First-principles data

We ran r²SCAN on interstitial H near the interface of nitrided SiO2 on Si(110) (5.1 Å into the amorphous SiO2 from interface 2, bonded to 1 O at charge +1, bonded to 1 Si at charge -1) (remark: one site in one model; one charge is only metastable; its depth differs with its charge; the same calculation in HSE06 missed its lab check) and found that its +1/0 trap level above the silicon valence band edge is 1.34 eV and its 0/-1 trap level above the silicon valence band edge is -0.49 eV.